At the r2SCAN with HSE06's shift level, amorphous Si0.66Al0.17Ba0.17O1.023N0.481 (remark: a learned potential made the glass) shows a computed Tauc gap of 5.12 eV and a n at 633 nm of 1.746.
At the r2SCAN+rVV10 level, amorphous Zr53Hf33Al14 oxide (remark: a learned potential made the glass) shows a ρ of 6.600 g/cm3, an E of 143 GPa, an average coordination number of the cations of 6.30, a mean bond length of 2.093 angstrom and a formation energy per atom (E_form) of -3.63 eV atom⁻¹.
At the r2SCAN+rVV10 level, amorphous Si0.61Ca0.15Mg0.13B0.11O0.748N0.612 (remark: a learned potential made the glass) shows a mean bond length of 1.876 angstrom and a formation energy per atom (E_form) of -2.10 eV atom⁻¹.
According to r2SCAN, amorphous Si43N31H26 (density 2.495 g/cm³) (remark: a learned potential made the glass) has an ε(0) of 9.01.
According to r2SCAN with HSE06's shift, amorphous Sb10Te57Se33 (remark: a learned potential made the glass) has a n at 1550 nm of 4.444.
According to r2SCAN, amorphous (In2O3)0.438(MgO)0.328(Ga2O3)0.125(WO3)0.109 (remark: a learned potential made the glass) has an ε(0) of 16.0.
At the r2SCAN+rVV10 level, amorphous Sb56Te33S11 (remark: a learned potential made the glass) shows a ρ of 5.727 g/cm3, an E of 23.5 GPa, an average coordination number of 2.72, a mean bond length of 2.837 angstrom and a formation energy per atom (E_form) of 0.00329 eV atom⁻¹.
According to r2SCAN with HSE06's shift, amorphous Ge34Si8Te51Se7 (at.%) (remark: a learned potential made the glass) has a n at 1550 nm of 3.983.
At the r2SCAN level, amorphous Co88Hf12 (at.%) (remark: a learned potential made the glass) shows a ρ of 10.10 g/cm3, an average coordination number of 12.5, a mean bond length of 2.578 angstrom and a formation energy per atom (E_form) of -0.00517 eV atom⁻¹.
According to r2SCAN with HSE06's shift, amorphous Hf0.56Al0.3Si0.14O1.147N0.469 (remark: a learned potential made the glass) has a computed Tauc gap of 4.30 eV and a n at 633 nm of 2.090.
At the r2SCAN with HSE06's shift level, amorphous Ge5Te65S30 (remark: a learned potential made the glass) shows a n at 1550 nm of 4.049.
At the HSE06 level, amorphous Ge19Sb7Se34S40 (at.%) (remark: a learned potential made the glass) shows a computed E_g excluding tail states of 2.50 eV.
At the r2SCAN with HSE06's shift level, amorphous Al0.71Si0.22Hf0.07O1.136N0.339 (remark: a learned potential made the glass) shows a computed Tauc gap of 4.75 eV and a n at 633 nm of 1.792.
At the r2SCAN with HSE06's shift level, amorphous Sn51Al19Si19In11 oxide (remark: a learned potential made the glass) shows a computed Tauc gap of 3.01 eV and a n at 633 nm of 1.905.
At the r2SCAN+rVV10 level, amorphous (In2O3)0.274(SnO2)0.51(ZrO2)0.217 (remark: a learned potential made the glass) shows a ρ of 6.499 g/cm3, an E of 115 GPa, an average coordination number of the cations of 5.90, a mean bond length of 2.114 angstrom and a formation energy per atom (E_form) of -2.11 eV atom⁻¹.
At the r2SCAN+rVV10 level, amorphous (Ta2O5)0.739(GeO2)0.174(SiO2)0.087 (remark: a learned potential made the glass) shows a ρ of 6.921 g/cm3, an E of 85.1 GPa, an average coordination number of the cations of 5.42, a mean bond length of 1.925 angstrom and a formation energy per atom (E_form) of -2.89 eV atom⁻¹.
According to r2SCAN+rVV10, amorphous Si0.61Al0.39O0.555N0.833 (remark: a learned potential made the glass) has a ρ of 2.962 g/cm3, an E of 188 GPa, an average coordination number of the cations of 4.09, a mean bond length of 1.767 angstrom and a formation energy per atom (E_form) of -1.85 eV atom⁻¹.
At the r2SCAN with HSE06's shift level, amorphous (ZnO)0.718(Ga2O3)0.105(SnO2)0.177 (remark: a learned potential made the glass) shows a n at 633 nm of 2.013.
At the r2SCAN level, amorphous Ge30Te53Se17 (at.%) (remark: a learned potential made the glass) shows an ε(0) of 19.5.
At the r2SCAN+rVV10 level, amorphous Sn6Ge21Se28S45 (at.%) (remark: a learned potential made the glass) shows a ρ of 3.357 g/cm3, an E of 15.3 GPa, an average coordination number of 2.56, a mean bond length of 2.313 angstrom and a formation energy per atom (E_form) of -0.207 eV atom⁻¹.
At the r2SCAN level, amorphous (Ga2O3)0.176(ZnO)0.341(HfO2)0.282(SiO2)0.2 (remark: a learned potential made the glass) shows an ε(0) of 12.0.
According to r2SCAN+rVV10, amorphous Si (density 2.075 g/cm³) (remark: a learned potential made the glass) has an E of 102 GPa, an average coordination number of 3.94, a mean bond length of 2.394 angstrom, a formation energy per atom (E_form) of 0.293 eV atom⁻¹ and a calculated pressure of -3.9 GPa.
At the r2SCAN+rVV10 level, amorphous C70H30 at 2.452 g/cm³ (remark: a learned potential made the glass) shows an E of 354 GPa, an average coordination number of 3.54, a mean bond length of 1.497 angstrom, a formation energy per atom (E_form) of 0.311 eV atom⁻¹ and a calculated pressure of 16 GPa.
At the r2SCAN level, amorphous (Al2O3)0.357(K2O)0.194(SiO2)0.248(SrO)0.202 (remark: a learned potential made the glass) shows an ε(0) of 7.75.
At the r2SCAN with HSE06's shift level, amorphous Si21B53N26 (at.%, density 2.115 g/cm³) (remark: a learned potential made the glass; this method failed a lab check: refractive index) shows a n at 633 nm of 3.062.
According to r2SCAN, amorphous Fe51Co16Zr8B25 (at.%) (remark: a learned potential made the glass) has a ρ of 7.295 g/cm3, an average coordination number of 11.9, a mean bond length of 2.483 angstrom and a formation energy per atom (E_form) of -0.0629 eV atom⁻¹.
According to r2SCAN, amorphous (ZnO)0.646(SnO2)0.312(In2O3)0.042 (remark: a learned potential made the glass) has an ε(0) of 13.7.
According to r2SCAN+rVV10, amorphous (SiO2)0.599(Al2O3)0.198(SrO)0.204 (remark: a learned potential made the glass) has a ρ of 2.840 g/cm3, an E of 75.2 GPa, an average coordination number of the cations of 4.51, a mean bond length of 1.919 angstrom and a formation energy per atom (E_form) of -3.13 eV atom⁻¹.
According to r2SCAN+rVV10, amorphous Si46Al36Mg18 oxide (remark: a learned potential made the glass) has a ρ of 2.757 g/cm3, an E of 103 GPa, an average coordination number of the cations of 4.30, a mean bond length of 1.773 angstrom and a formation energy per atom (E_form) of -3.05 eV atom⁻¹.
At the r2SCAN+rVV10 level, amorphous Ge42Te28S30 (at.%) (remark: a learned potential made the glass) shows a ρ of 4.385 g/cm3, an E of 25.5 GPa, an average coordination number of 2.83, a mean bond length of 2.473 angstrom and a formation energy per atom (E_form) of -0.0887 eV atom⁻¹.
According to r2SCAN, amorphous Ga6Ge50Te44 (at.%) (remark: a learned potential made the glass) has an ε(0) of 28.6.
At the r2SCAN+rVV10 level, amorphous As5Sb31Se10S54 (at.%) (remark: a learned potential made the glass) shows a ρ of 4.043 g/cm3, an E of 20.4 GPa, a mean bond length of 2.473 angstrom and a formation energy per atom (E_form) of -0.144 eV atom⁻¹.